First-principles data

| compound | system | method | remark | Fermi contact term of the ¹¹⁹Sn hyperfine interaction [MHz] | A$_{dip}$(¹¹⁹Sn) (A∥ = A$_{iso}$ + 2A_dip) [MHz] |
|---|---|---|---|---|---|
| cassiterite (tin dioxide) | In$_{\mathrm{Sn}}$ defect, charge +1, spin 1, about C2v symmetry, nucleus: Sn with 6 O at 2.04 to 2.07 Å, 4.76 Å from the atom with the most spin, mean of 2 alike | DD-PBE0 on HSE06 geometries | the isotropic part lacks core polarization | 5.32 | 0.13 |